Formula; Space group; Case; Method; Remark; Calculated bandgap [eV]
cadmium indium nitride Cd2InN; Cmcm; -; PBE; -; 0.00
In3Ga2P3As2; Imm2; +1% biaxial strain in (001), no Poisson relaxation; rev-vdW-DF2; doubtful: the gap is so narrow that the bands may be crossed or inverted; 0.13
hafnium ruthenium selenide HfRuSe4; P4/mmm; -; PW91; -; 0.00
TaCuAl intermetallic; Amm2; at 4 gigapascals; r²SCAN; -; 0.00
lead calcium chloride Pb2CaCl6; I4/mmm; -; LDA (VWN); -; 2.23
In3GaSe4; P3m1; -1.2% uniaxial strain along [1-100]; HSE06@PBE; -; 1.04
ordered Si1.5Sn0.5C; I-4m2; at 20 gigapascals; PBEsol; -; 0.00
barium strontium oxide Ba2SrO3; P-3m1; at 4 gigapascals; PW91; -; 2.33